First-principles data

Formula & System & Method & Remark & Segregation energy from an interstitial site in bulk NiAl (negative if bound) (most stable site) [eV] \\
\hline
interstitial N at the Σ5 (210)[001] symmetric tilt grain boundary in CsCl-type NiAl & one solute atom per 0.73 nm² & RPBE & not checked against measurements & -1.63 \\